Computed values

Within r2SCAN+rVV10, Ge1 Sb2 Se4 (R-3m, no. 166) is found to have an E_exf per unit area of 19.6 meV Å⁻², an exfoliation energy E_exf of 39 meV per atom and a depth of the monolayer valence band maximum below the vacuum level of 5.44 eV.
Within r2SCAN+U+rVV10, Cl2 Cr1 Fe1 O2 (Pmm2, no. 25) is found to have an E_exf per unit area of 14.9 meV Å⁻², an exfoliation energy E_exf of 31 meV per atom, a vacuum level shift ΔE_vac across the layer of 0.04 eV and a net magnetic moment of the monolayer of 3 μB per formula unit.
Nb1 S4 W1 (Pm, no. 6) was studied in r2SCAN+rVV10, where its E_exf per unit area equals 24.8 meV Å⁻², its exfoliation energy E_exf equals 76 meV per atom, its monolayer DOS at EF equals 0.37 per eV per atom, its monolayer work function equals 6.09 eV and its monolayer thickness excluding van der Waals radii equals 3.13 angstrom.
Within r2SCAN+rVV10, Fe1 Ta1 Te4 (Pmn21, no. 31) is found to have an E_exf per unit area of 23.8 meV Å⁻², an exfoliation energy E_exf of 91 meV per atom, a monolayer DOS at EF of 0.21 per eV per atom, a valence–conduction band overlap in the monolayer of 0.32 eV and a monolayer work function of 4.69 eV.
Within r2SCAN+rVV10, C12 Li1 (P6/mmm, no. 191) is found to have an E_exf per unit area of 28.9 meV Å⁻², an exfoliation energy E_exf of 35 meV per atom, a monolayer DOS at EF of 0.17 per eV per atom, a monolayer work function of 3.29 eV and a monolayer thickness excluding van der Waals radii of 3.69 angstrom.
Within r2SCAN+rVV10, Ag1 S8 Ta4 (Pm, no. 6) is found to have an E_exf per unit area of 25.2 meV Å⁻², an exfoliation energy E_exf of 37 meV per atom, a monolayer DOS at EF of 0.37 per eV per atom, a vacuum level shift ΔE_vac across the layer of 0.07 eV and a monolayer thickness excluding van der Waals radii of 10.30 angstrom.
Within r2SCAN+rVV10, Ce2 I3 N1 (C2/m, no. 12) is found to have an E_exf per unit area of 14.5 meV Å⁻², an exfoliation energy E_exf of 54 meV per atom, a depth of the monolayer valence band maximum below the vacuum level of 4.47 eV and a single-layer electron affinity of 4.24 eV.
Within r2SCAN+rVV10, C7H9CuMo3N5O10 (P21/m, no. 11) is found to have an E_exf per unit area of 30.8 meV Å⁻², an exfoliation energy E_exf of 29 meV per atom, a depth of the monolayer valence band maximum below the vacuum level of 6.09 eV and a single-layer electron affinity of 4.57 eV.
WO(P2O7) (Pnma) was studied in r2SCAN+rVV10, where its E_exf per unit area equals 36.6 meV Å⁻², its exfoliation energy E_exf equals 57 meV per atom, its depth of the monolayer valence band maximum below the vacuum level equals 9.69 eV and its single-layer electron affinity equals 7.19 eV.
Within r2SCAN+rVV10, Cl1 Cr1 S1 (Pmmn, no. 59) is found to have an E_exf per unit area of 15.9 meV Å⁻², an exfoliation energy E_exf of 43 meV per atom, a depth of the monolayer valence band maximum below the vacuum level of 6.89 eV and a single-layer electron affinity of 5.68 eV.
ZrTaS4 (P2/m) was studied in r2SCAN+rVV10, where its E_exf per unit area equals 21.4 meV Å⁻², its exfoliation energy E_exf equals 76 meV per atom, its monolayer DOS at EF equals 0.35 per eV per atom, its monolayer work function equals 5.31 eV and its monolayer thickness excluding van der Waals radii equals 3.00 angstrom.
Ag2MnP2S6 (C2/c) was studied in r2SCAN+rVV10, where its E_exf per unit area equals 20.5 meV Å⁻², its exfoliation energy E_exf equals 64 meV per atom, its depth of the monolayer valence band maximum below the vacuum level equals 5.84 eV, its single-layer electron affinity equals 3.53 eV and its monolayer thickness excluding van der Waals radii equals 3.43 angstrom.